DFT results

[r2SCAN] ordered Ge0.25Si0.75 (space group P-4m2), vanadium-on-Ge substitution, alloy with ordered site occupancies: d_min(V–Si), q = 0 = 2.44 Å, V dopant offset from the lattice site at q = 0 = 0.09 Å, d_min(V–Si), q = -1 = 2.43 Å, V dopant offset from the lattice site at q = -1 = 0.03 Å